Calculations on MgHfN$_{2}$ (space group R$\bar{3}$m, no. 166) with r2SCAN meta-GGA yield an ion-clamped dielectric constant (r²SCAN) of 7.19.
Calculations on La$_{3}$B$_{2}$N$_{5}$ (space group P2$_{1}$/c, no. 14) with r2SCAN meta-GGA yield an ion-clamped dielectric constant (r²SCAN) of 6.92.
Calculations on double perovskite La$_{2}$MgGeO$_{6}$ with r2SCAN meta-GGA yield an ion-clamped dielectric constant (r²SCAN) of 4.38.
With r2SCAN meta-GGA, we obtain for SrZn2As2 (space group P-3m1) an ion-clamped dielectric constant (r²SCAN) of 10.78.
Calculations on LiScSeS (space group R3m, no. 160) with r2SCAN meta-GGA yield an ion-clamped dielectric constant (r²SCAN) of 6.71.
Calculations on ZrGeO$_{4}$ (space group I4$_{1}$/amd, no. 141) with r2SCAN meta-GGA yield an ion-clamped dielectric constant (r²SCAN) of 4.18.
With r2SCAN meta-GGA, we obtain for Sb(N$_{3}$)Cl$_{4}$ (space group P2$_{1}$/c, no. 14) an ion-clamped dielectric constant (r²SCAN) of 3.13.
With r2SCAN meta-GGA, we obtain for CdZn4Se5 (space group I-4) an ion-clamped dielectric constant (r²SCAN) of 6.44.